Simulation summary

| formula | space group | system | method | remark | highest zone-center phonon frequency [cm⁻¹] |
|---|---|---|---|---|---|
| FeNi4Pd4PtV2 | No. 1 | - | PET-OMat-S (machine-learned potential) | without LO-TO splitting | 256 |
| FeSc2Ta | No. 44 | - | DFT-PBEsol | without LO-TO splitting | 262 |
| MgPbSnTe3 | No. 156 | - | MACE-MPA-0 (machine-learned potential) | without LO-TO splitting | 199 |
| Cu8Ga | No. 139 | - | SevenNet-0 (machine-learned potential) | without LO-TO splitting | 188 |
| Ga3Ru2Y2 | No. 12 | - | SevenNet-l3i5 (machine-learned potential) | without LO-TO splitting | 223 |
| In2SSe | No. 11 | - | PET-OMAD-S+D3(BJ) (machine-learned potential) | without LO-TO splitting | 291 |
| CsAuHgS2 | Cmme | - | MACE-MPA-0 (machine-learned potential) | without LO-TO splitting | 326 |
| C7H9NO6S | No. 2 | pressurized to 1 GPa | r²SCAN+D3(BJ) | without LO-TO splitting | 3241 |